Simulation summary

| Formula | Space group | Functional | Elastic constant C33 [GPa] | Elastic constant C44 [GPa] | Poisson's ratio (Hill average) | Longitudinal speed of sound in a polycrystal [km/s] | Transverse speed of sound in a polycrystal [km/s] | Elastic Debye temperature [K] |
|---|---|---|---|---|---|---|---|---|
| PtPb3S8 | R-3m | DFT (PBE) | 77.07 | 17.97 | 0.250 | 3.107 | 1.794 | 199.5 |